Computed values

r2SCAN+rVV10 predicts that ZrMo$_{3}$Te$_{6}$I$_{2}$ (P6$_{3}$/mmc) has a vacuum-level shift from one side of a freestanding layer to the other of 0.00 eV. r2SCAN+rVV10 predicts that carbon (Immm) has a vacuum-level shift from one side of a freestanding layer to the other of 0.00 eV. vdW-DF3-opt2 predicts that BaPbI (barium lead iodide) (R$\bar{3}$m) has a vacuum-level shift from one side of a freestanding layer to the other of 0.00 eV. r2SCAN+D4 gives beta′-arsenic telluride (P2$_{1}$/m) a vacuum-level shift from one side of a freestanding layer to the other of 0.00 eV. rev-vdW-DF2 predicts that CaZnPbAs2 (P-3m1) has a vacuum-level shift from one side of a freestanding layer to the other of 0.00 eV.